At the RPBE level, H diffusion along the Σ9 (114)[1-10] symmetric tilt grain boundary in bcc Mo (remark: the same calculation in r2SCAN missed its lab check) shows an activation energy including any defect formation (along [1-10]) of 0.24 eV, an activation energy including any defect formation (along [22-1]) of 0.93 eV, an activation energy in the easiest direction minus the bulk's of 0.08 eV and an activation energy in the easiest direction minus the bulk's, plus the segregation energy of -0.76 eV. According to harmonic transition-state theory on rev-vdW-DF2, the transfer of the acetylacetonate ligand from adsorbed Al(CH3CH(CH2)CH3)2(acac) to the Al/Ni-terminated NiAl(110) surface to leave adsorbed Al(CH3CH(CH2)CH3)2 (acac: acetylacetonate) (remark: this method missed its lab check on barriers; only an estimate, as no saddle converged) has a log10 of the forward rate constant in s⁻¹ (200 °C) of 3.6, a log10 of the forward rate constant in s⁻¹ (300 °C) of 5.6, a log10 of the forward rate constant in s⁻¹ (400 °C) of 7.0, a log10 of the backward rate constant in s⁻¹ (300 °C, per site at unit coverages) of 4.7 and a log10 of the reaction probability per collision from the gas (300 °C) of -5.3. At the LAK on r²SCAN geometries level, an O atom (bonded to 3 In at 2.00 to 2.13 Å) in amorphous In-Ga-O with In:Ga = 1:1 (undefected host, quenched structure no. 4) (remark: such values missed their lab check; a learned potential made the glass) shows a quadrupole coupling C_Q of ¹⁷O of 3.80 MHz. At the DFT-r2SCAN level, a Zn atom (bonded to 4 O; 2.56 Å from the defect) at interstitial H (charge -1; as a hydroxyl; nearest metals Zn at 2.6 Å, Zn at 2.7 Å, Zn at 2.8 Å, In at 2.9 Å and In at 3.3 Å) in a-InGaZnO4 (cooling rate 270 K/ps) (remark: not checked against measurements; a learned potential made the glass; metals trap two of the electrons, and in HSE06 such forms are almost never as stable as charge +1; includes a lasting rearrangement of the glass; without the cell's charged background, about 0.2 eV higher per unit of positive charge; with the core hole its sign may differ) shows an initial-state Zn 1s binding-energy shift (relative to its element's mean in the defect-free film) of 0.04 eV and an initial-state Zn 1s binding-energy shift (relative to the same atom without the defect) of 0.23 eV. According to DFT-PBEsol, layered hexagonal (held flat) AlN with Hf on 18.8% of the cation sites and compensating vacancies on 6.25% of the cation sites (stress-free, one quasi-random Al36Hf9N48 cell) (remark: not checked against measurements) has an energy relative to the wurtzite phase of 59.2 meV per formula unit. At the rev-vdW-DF2 level, the sublimation 1/2 Ga2(tBu)4(C2H6NO)2(s) → GaC10H24NO(g) (C2H6NO has SMILES CN(C)[O-]) (P-1 molecular crystal with 2 formula units in the primitive unit cell) (remark: this method missed its lab check on differences between like compounds; this functional's sublimation energies depend on the pseudopotentials) shows a static sublimation energy (no vibrations) of 139.4 kJ/mol and a sublimation enthalpy at 298 K (estimated as the static energy minus 2RT) of 134.5 kJ/mol. At the DFT-HSE06 level, Hg on Si's site in α-quartz SiO2 (P3221) (in its lowest form at each charge) (remark: the supercell may bias an open shell's anisotropy; it may have changed its form; not checked against measurements) shows a transition level above the valence band top at +2% biaxial strain in the (001) plane (-1/-2) of 3.681 eV. According to rev-vdW-DF2 on r²SCAN+rVV10 geometries, one Sb atom on free-standing monolayer 1H-MoTe2 with O in place of one Te of the upper face (remark: not checked against measurements; assumes that the spin changes freely) has a barrier to pass through the sheet from where it lands (from above) of 2.32 eV and a barrier to pass through the sheet from where it lands (from below) of 2.16 eV. At the optB88-vdW//PBE0-D3(BJ) level, the gas-phase reaction CuI → Cu + I (remark: not checked against measurements) shows a reaction enthalpy at 298 K of 263.0 kJ/mol. At the DD-RSH-CAM level, substitutional Fe on the Ba site (FeBa) in rhombohedral barium titanate (remark: this method missed its lab check on levels) shows an emission width at 300 K (hole capture at charge 0) of 0.69 eV. According to scalar-relativistic LDA, an isolated pair of neutral S and Kr atoms (lowest electronic state found, relative to the separate atoms) (remark: not checked against measurements) has an interaction energy (0.5 Å apart) of 1148.6 eV, an interaction energy (0.6 Å apart) of 642.3 eV, an interaction energy (0.7 Å apart) of 391.2 eV, an interaction energy (0.8 Å apart) of 255.5 eV, an interaction energy (0.9 Å apart) of 171.1 eV and an interaction energy (1 Å apart) of 114.3 eV. According to HSE06 on r²SCAN geometries, an extra In atom in hydrogenated amorphous carbon (a-C:H) with 36% H (charge +1, Fermi level at mid-gap, mean over cells' lowest sites) (remark: not checked against measurements; the glass is a bond-switching model) has a solution energy (against a free In atom) of -0.25 eV. At the HSE06 on r²SCAN geometries level, Ni on Si's site at the 30° Shockley partial in Si (Fd-3m) (Burgers vector 1/6⟨112⟩, line along ⟨110⟩, glide plane (111), core structure: glide set, with its core atoms paired along the line, one defect per 15.4 Å of line) (remark: the same calculation in r2SCAN missed its lab check) shows a binding energy to the dislocation (positive if they attract, Fermi level at mid-gap, charge 0 at the core and -1 in the bulk) of 1.18 eV, a binding energy to the dislocation (positive if they attract, charge 0) of 1.18 eV and a binding energy to the dislocation (positive if they attract, charge -1) of 1.15 eV. At the DFT-r2SCAN level, substitutional Zr on the Ta site (ZrTa) in B1 tantalum carbide (remark: not checked against measurements) shows an isotropic principal value of the elastic dipole (positive if it expands the crystal) of 6.8 eV. At the DFT-r2SCAN level, an unsaturated bond on a Si atom bonded to three other Si atoms, close to the interface of Si2N2O on Si(001) (1.0 Å into the Si from interface 2, total charge +1, reaction: Si-H + H in a bond of the channel → bare Si + H2) (remark: one path at one site in one model; the H2 is bound to the site; the reactants have a lower arrangement; the same calculation in HSE06 missed its lab check) shows an energy of the initial state relative to the neutral dangling bond alone, H2 in the gas and a hole at the valence edge of Si of -0.02 eV. At the B3LYP-D4/C-PCM with no outer waters level, aqueous C3H3O4⁻ (singlet, closed by a hydrogen bond from an acidic OH to another of its oxygens, protonated at carboxyl O; ligand, in any protonation state: malonate) shows a highest harmonic wavenumber of 3117 cm-1.